Simulation summary

| Compound | Symmetry | System | Functional | Remark | Result |
|---|---|---|---|---|---|
| vacuum-separated ZrO₂ (101) slab containing 12 cation planes and constructed from the non-centrosymmetric orthorhombic structure (space group Pca2_1) | - | polar axis c, with 1 × (F⁻ added on the positive face and O replaced by F on the negative face) per 37 Å² cell | r2SCAN+rVV10 | not checked against measurements | effective CN in cation plane 7, counted from the surface toward which the polarization points 6.8; effective CN in cation plane 8, counted from the surface toward which the polarization points 6.7; effective CN in cation plane 9, counted from the surface toward which the polarization points 6.6; effective CN in cation plane 10, counted from the surface toward which the polarization points 6.7; effective CN in cation plane 11, counted from the surface toward which the polarization points 6.5; effective CN in cation plane 12, counted from the surface toward which the polarization points 5.1 |
| β-Si3N4 | P63/m | interstitial H next to interstitial O, net spin 0 μB at charge +1 and 1 μB at charge 0 | DD-r2SCAN | one charge is never the lowest (negative U); from an extrapolated curve; such values missed their lab check | reorganization energy in charge state +1, from the optimized geometry of charge state 0 2.99 eV; mean number of phonons emitted (Huang–Rhys factor) on relaxing in charge state +1 from the charge 0 geometry 28 |
| sapphire (Al₂O₃) | - | point defect Sb_{Al}, net spin 1 μB at charge -3 and 0 μB at charge -4, in a metastable form at charge -4 | DFT (r2SCAN) | one charge is never the lowest (negative U); an unsure charge correction; one charge would lose its carrier to a band | total mass-weighted distortion ΔQ (-3/-4) 2.76 amu^½ Å; largest shift in atomic position between the relaxed -3 and -4 charge states 0.22 angstrom |
| amorphous Ta2O5 with 4.7 OH per nm² | - | reaction O-H* + Ru(EtCp)2 → O-Ru(EtCp)* + EtCpH (Ru(EtCp)2 = bis(ethylcyclopentadienyl)ruthenium) at a full inhibitor layer of ethanol (bound by EtOH + OH* → C2H5O* + H2O; 4.7 per nm²), less one molecule per cell,, 1.27 nm² cell | optB88-vdW//r2SCAN+rVV10 | not checked against measurements; one patch of a glass that a learned potential made; the slab has a lower form | reaction energy from the separated reactants to the adsorbed products 0.24 eV; reaction energy from the separated reactants to the separated products 1.01 eV |
| Ga₂O₃ in the amorphous phase | - | O atom (bonded to 3 Ga; 3.11 Å from the defect) at an O vacancy holding two H (charge +2; as one H on metal and a hydroxyl; the missing O was bonded to 3 Ga; nearest metals Ga at 1.8 Å, Ga at 1.9 Å, Ga at 2.4 Å, Ga at 3.1 Å and Ga at 3.5 Å) | DFT (r2SCAN) | such values missed their lab check; a learned potential made the glass | ¹⁷O quadrupolar coupling constant C_Q 6.34 MHz; EFG tensor asymmetry 0.01 |
| AlEt3 adsorbed on fluorinated monoclinic HfO2(-111), with 18.3 F per nm² | - | coverage 0.76 per nm², intact | HSE06-D3//r2SCAN+rVV10 | not checked against measurements; partly dissociated, with a bond stretched by over 18%; counts from the monomer, though the vapour can be largely dimers; the surface is metastable, as it has a lower form; a bond of the surface opens | E_slab+ads − E_slab − E_ads,free -1.37 eV |
| isolated neutral Ge–Os diatomic system | - | lowest electronic state found, the interaction energy over the bare nuclei's repulsion | scalar-relativistic r2SCAN | not checked against measurements | screening function φ(0.35 Å) 0.0838; screening function φ(0.4 Å) 0.0652; screening function φ(0.45 Å) 0.0516; screening function φ(0.5 Å) 0.0412; screening function φ(0.6 Å) 0.0259; screening function φ(0.7 Å) 0.0165 |
| SiBr3Cl adsorbed on Si-terminated ZrSi2(021) (axes c < a < b) | - | - | optB88-vdW//rev-vdW-DF2 | the same calculation in rev-vdW-DF2 missed its lab check | chemisorption or physisorption energy (negative if bound) -0.60 eV; E_f (vs. HCl(g), SiH₄(g), HBr(g), H₂(g)) -3.72 eV |